Calculations on HfRu5 in F-43m, #216 with DFT (PBE) yield a crystal density of 12.21 g/cm³, an avg. NN distance rNN of 2.682 Å, a unit cell dimension a of 7.191 Å and a mean first-shell distance at the Ru site of 2.731 Å.
With DFT-LDA, we obtain for In2GaP3 in I-4m2, #119 a crystal density of 4.720 g/cm³, an avg. NN distance rNN of 2.441 Å, a unit cell dimension a of 4.013 Å, a c of 17.14 Å and a mean bond length between the P site and its 4 nearest neighbours of 2.465 Å.
With DFT (PBEsol), we obtain for zinc-blende SiSn a crystal density of 4.521 g/cm³, an avg. NN distance rNN of 2.597 Å, a unit cell dimension a of 5.997 Å and a min. NN distance for Sn of 2.597 Å.
Calculations on HfPd5 in F-43m with DFT (PBE) yield a crystal density of 11.95 g/cm³, an avg. NN distance rNN of 2.740 Å, a unit cell dimension a of 7.338 Å and a mean first-shell distance at the Pd site of 2.787 Å.
With DFT (PBEsol), we obtain for Sr3NAs in Pnma a crystal density of 4.530 g/cm³, an avg. NN distance rNN of 2.691 Å, a unit cell dimension a of 7.201 Å, a lattice parameter b of 10.11 Å, a c of 7.085 Å and a mean bond length between the Sr site and its 2 nearest neighbours of 2.581 Å.
Calculations on Ge4SeS3 in Pm-3m, #221 with DFT (PBEsol) yield a crystal density of 4.925 g/cm³, an avg. NN distance rNN of 2.697 Å, a unit cell dimension a of 5.395 Å and a mean bond length between the Ge site and its 6 nearest neighbours of 2.697 Å.
With DFT (PBEsol), we obtain for GeZrO3 in Pnma, #62 a crystal density of 5.653 g/cm³, an avg. NN distance rNN of 2.085 Å, a unit cell dimension a of 5.812 Å, a lattice parameter b of 7.894 Å, a c of 5.426 Å and a mean bond length between the Ge site and its 3 nearest neighbours of 2.085 Å.
With rev-vdW-DF2, we obtain for 4H-silicon carbide (started as P63mc (form 2)) a crystal density of 3.187 g/cm³, an avg. NN distance rNN of 1.891 Å, a unit cell dimension a of 3.089 Å, a c of 10.12 Å and a min. NN distance for Si of 1.890 Å. Measurements on it find a density of 3.22 g/cm³ (4H, 298 K, from lattice parameters) and a = 3.073, c = 10.115 Å (4H).
With DFT (PBEsol), we obtain for Hg2F in P-3m1, #164 a crystal density of 12.72 g/cm³, an avg. NN distance rNN of 2.602 Å, a unit cell dimension a of 2.985 Å, a c of 7.111 Å and a mean bond length between the Hg site and its 3 nearest neighbours of 2.602 Å.
With rVV10, we obtain for Al3Ga3N4Sb2 in P3m1, #156 a crystal density of 4.970 g/cm³, an avg. NN distance rNN of 2.162 Å, a unit cell dimension a of 3.194 Å, a c of 22.30 Å and a mean first-shell distance at the Al site of 2.639 Å.
Calculations on Ru5Pt in P-6m2, #187 with DFT (PBEsol) yield a crystal density of 14.24 g/cm³, an avg. NN distance rNN of 2.615 Å, a unit cell dimension a of 2.702 Å, a c of 12.92 Å and a mean bond length between the Pt site and its 12 nearest neighbours of 2.727 Å.
Calculations on copper gallium diselenide in Pmn2_1, #31 with DFT-LDA yield a crystal density of 5.714 g/cm³ and an avg. NN distance rNN of 2.350 Å. As measured, CuGaSe2 (chalcopyrite, I-42d) has a density of 5.56 g/cm³.